Calculated properties

LDA run on Sn2SiGeO8 (Immm) finished: hole effective mass (harmonic mean over directions) = 1.295 m₀, VRH shear modulus G = 120.7 GPa, VRH-averaged elastic modulus E = 310.5 GPa, max. Γ phonon freq. (computed cell) = 822.6 cm^-1, enthalpy of mixing ΔH_mix from the Cmmm end members SnGeO4 and SnSiO4 = 2.603 meV atom⁻¹
r2SCAN+rVV10 run on Ge2NiTi (Pmn21) (remark: doubtful: it includes the strain energy of another functional's geometry) finished: E_f = -0.32 eV atom⁻¹
HSE06@PBE run on O4PbSn3 (P4mm), freestanding sheet, 1L nanosheet (remark: doubtful) finished: EA = 1.76 eV
PBE run on Hf2ZrS3Se3, neutral Zr-on-Hf antisite (next to 5 S and 1 Se) in a sheet, 27-atom cell finished: EA = 5.12 eV